First-principles data

Task: estimate the r²SCAN result for orthorhombic Al3MgGeN5 (space group Pmn21).
Answer: ρ_calc 3.77 g/cm³, energy above the convex hull of competing phases 9 meV atom⁻¹ and atomization energy per atom 5.29 eV/atom

Q: What does r²SCAN+U give for orthorhombic V3AuO6 (space group Cmc21)?
A: The mean atomic volume is 11.0 Å^3/atom.

Q: What does r²SCAN give for triclinic Ir2FeMn3 (space group P1) (remark: the magnetic order is undecided)?
A: The maximum atomic magnetic moment μ_max is 3.63 μB, the spontaneous magnetization is 0.00 T and the absolute value of the spin polarization at EF is 0.00 %.

Q: What does r²SCAN+U give for Ni3HfO5 (space group Pc)?
A: The mean atomic volume is 10.3 Å^3/atom.

Task: estimate the r²SCAN result for ZrW (space group P321).
Answer: formation energy per atom -0.07 eV/atom

Q: What does HSE06 give for Gd2Si2O7 (space group Pnma)?
A: The computed minimum direct energy gap is 6.87 eV and the computed SOC-corrected band gap is 6.74 eV.

Task: estimate the r²SCAN+rVV10 result for trigonal SnZn2As2Po (space group P3m1).
Answer: ρ_calc 6.26 g/cm³, energy above the convex hull of competing phases 50 meV atom⁻¹, atomization energy per atom 2.77 eV/atom and DOS at the Fermi level 0.06 per eV per atom

Task: estimate the r²SCAN result for orthorhombic Ni10MnV4 (space group Immm).
Answer: ρ_calc 8.42 g/cm³, energy above the convex hull of competing phases 32 meV atom⁻¹, atomization energy per atom 4.77 eV/atom and DOS at the Fermi level 0.75 per eV per atom

Task: estimate the r²SCAN+U result for trigonal WNi2O6 (space group P312).
Answer: formation energy per atom -1.42 eV/atom

Task: estimate the r²SCAN result for monoclinic MoW2N5 (space group Pc).
Answer: ρ_calc 9.89 g/cm³, atomization energy per atom 6.15 eV/atom and DOS at the Fermi level 0.08 per eV per atom

Task: estimate the r²SCAN result for HfV2 (space group I41/amd).
Answer: ρ_calc 9.26 g/cm³, energy above the convex hull of competing phases 29 meV atom⁻¹, atomization energy per atom 5.21 eV/atom and DOS at the Fermi level 1.24 per eV per atom
Experiment gives HfV2 (Laves C15, Fd-3m) a density of 9.3 g/cm³.

Task: estimate the r²SCAN result for the orthorhombic Au3CuCs4Ge4S16(0 0 1) surface (space group Cmmm).
Answer: γ_surf 0.14 J/m2

Q: What does r²SCAN give for orthorhombic NiSi3 (space group Cmcm)?
A: The magnetization M is 0.00 Bohr magnetons per atom.

Q: What does r²SCAN give for the (112) surface of Co2RhGa4 (space group I4/mmm)?
A: The γ_surf is 1.41 J/m2.

Q: What does r²SCAN give for orthorhombic GaFe6Ti5 (space group Cmmm)?
A: The computed band gap is 0.00 eV.

Q: What does r²SCAN+U give for tetragonal MnF3 (space group I41/a)?
A: The modulus of rigidity (G) is 27 GPa and the Young's modulus (Y) is 69 GPa.